Calculated properties

[DFT (r2SCAN)] In6PAs2Sb3 (Cm), +0.5% biaxial strain in the (100) plane: V/N = 26 Å^3/atom
[DFT (r2SCAN)] Ta2SiC (No. 123): elastic stiffness coefficient c13 = 86.58 GPa, elastic stiffness coefficient c33 = 487.1 GPa, elastic stiffness coefficient c44 = 89.81 GPa, Poisson's ratio from the Hill-averaged bulk and shear moduli = 0.259, longitudinal acoustic velocity (polycrystalline average) = 5.742 km s⁻¹, transverse wave speed c_T in a polycrystalline solid = 3.276 km s⁻¹